Task: estimate the r²SCAN+rVV10 result for SiH4 adsorbed on GaAs(100)-(2×2), ending in As dimers with one H each (molecularly adsorbed at 0.78 per nm²).
Answer: total Bader charge summed over the adsorbate atoms, net of nuclear charge -0.02 e and adsorbate-induced shift of the vacuum level -0.04 eV

Task: estimate the r²SCAN+rVV10 result for atomic H adsorbed on bare bixbyite In2O3(111) (coverage 0.56 per nm²) (remark: a self-trapped state could be lower; the gap nearly closes, so it's sensitive to the cell and method).
Answer: total Bader charge summed over the adsorbate atoms, net of nuclear charge 0.58 e, adsorbate-induced shift of the vacuum level -0.54 eV and absolute net spin population of the adsorbate from Hirshfeld analysis 0.00 μB

Task: estimate the r²SCAN+rVV10 result for Sr(C5Me5)2 adsorbed on bare Cu(111) (molecularly adsorbed at 0.67 per nm²).
Answer: total Bader charge summed over the adsorbate atoms, net of nuclear charge 0.06 e and ΔWF on adsorption -1.23 eV

Q: What does r²SCAN+rVV10 give for adsorbed MoOCl4 on amorphous Al2O3 at an OH coverage of 7.2 groups per nm² (molecularly adsorbed at 0.90 per nm²) (remark: one small patch, and a learned potential made the glass; the surface is metastable, as it has a lower form)?
A: The total Bader charge summed over the adsorbate atoms, net of nuclear charge is -0.09 e and the adsorbate-induced shift of the vacuum level is 0.72 eV.

Q: What does rev-vdW-DF2 give for cyclo[CH2CH2CH2CH2CH2CH] adsorbed on Ru(10-11)?
A: The q_Bader(ads) is -0.23 e, the change in work function due to adsorption of one adsorbate per 0.93 nm² is -1.03 eV and the ω_max of the adsorbate (harmonic) is 2967 1/cm.

Task: estimate the rev-vdW-DF2 result for Mo(CO)2 on the Mo/Si-terminated (110) surface of tetragonal MoSi2.
Answer: q_Bader(ads) -0.91 e, change in work function due to adsorption of one adsorbate per 1.25 nm² 0.46 eV and ω_max of the adsorbate (harmonic) 1617 1/cm

Q: What does r²SCAN+rVV10 give for AlMe2Cl adsorbed on bare anatase TiO2(101) (molecularly adsorbed at 0.86 per nm²)?
A: The total Bader charge summed over the adsorbate atoms, net of nuclear charge is 0.13 e and the adsorbate-induced shift of the vacuum level is 0.30 eV.

Task: estimate the rev-vdW-DF2 result for Mo((CH3)3CN)2(CH3NCH2)(N(CH3)2) adsorbed on Mo(111).
Answer: q_Bader(ads) -2.36 e, change in work function due to adsorption of one adsorbate per 1.55 nm² -1.14 eV and ω_max of the adsorbate (harmonic) 3121 1/cm

Task: estimate the rev-vdW-DF2 result for TiCpCl adsorbed on N/Ti-terminated TiN(100).
Answer: q_Bader(ads) -0.03 e, change in work function due to adsorption of one adsorbate per 1.07 nm² 0.32 eV and ω_max of the adsorbate (harmonic) 3153 1/cm

Q: What does r²SCAN+rVV10 give for PMe3 adsorbed on α-cristobalite SiO2(101) with 4.9 single silanols per nm² (molecularly adsorbed at 0.61 per nm²)?
A: The total Bader charge summed over the adsorbate atoms, net of nuclear charge is 0.11 e and the adsorbate-induced shift of the vacuum level is -0.46 eV.

Q: What does rev-vdW-DF2 give for RhCl adsorbed on Rh(211) precovered with 5.6 CO per nm² (1.07 nm² cell)?
A: The q_Bader(ads) is -0.16 e, the adsorption-induced work function shift Δφ is -0.10 eV and the ω_max of the adsorbate (harmonic) is 242 1/cm.

Task: estimate the r²SCAN+rVV10 result for NEt3 adsorbed on bare α-MoO3(010) (molecularly adsorbed at 0.77 per nm²) (remark: the gap nearly closes, so it's sensitive to the cell and method).
Answer: total Bader charge summed over the adsorbate atoms, net of nuclear charge 0.65 e, adsorbate-induced shift of the vacuum level -1.87 eV and absolute net spin population of the adsorbate from Hirshfeld analysis 0.64 μB

Task: estimate the rev-vdW-DF2 result for atomic Ni adsorbed on Al/Ni-terminated NiAl(110) precovered with 7.5 Al(CH3) per nm² (simulation cell of 0.94 nm² in the surface plane).
Answer: q_Bader(ads) -2.56 e, adsorption-induced work function shift Δφ 0.22 eV and ω_max of the adsorbate (harmonic) 229 1/cm

Task: estimate the rev-vdW-DF2 result for atomic Cl coadsorbed with a pre-existing O adlayer (10.8 atoms nm⁻²) on Si-terminated CoSi2(111) (simulation cell of 1.12 nm² in the surface plane) (remark: the surface itself rearranges; the layer rearranges into a lower form than its reference; the layer has a lower arrangement that the search missed; may include a further rebuilding of the surface).
Answer: q_Bader(ads) -0.73 e, adsorption-induced work function shift Δφ 0.23 eV and ω_max of the adsorbate (harmonic) 336 1/cm

Q: What does rev-vdW-DF2 give for CCN/IrAl(110) with mixed Al/Ir termination?
A: The q_Bader(ads) is -1.02 e, the change in work function due to adsorption of one adsorbate per 1.02 nm² is 0.92 eV and the ω_max of the adsorbate (harmonic) is 2119 1/cm.

Task: estimate the r²SCAN+rVV10 result for hexafluorobutadiene adsorbed on Si(111), with one H on each top Si atom (molecularly adsorbed at 0.87 per nm²).
Answer: total Bader charge summed over the adsorbate atoms, net of nuclear charge -0.03 e and adsorbate-induced shift of the vacuum level -0.09 eV